At the optPBE-vdW level, Ti2SnO6 (P-31m) shows an orientationally averaged effective hole mass (harmonic average) of 1.387 m₀.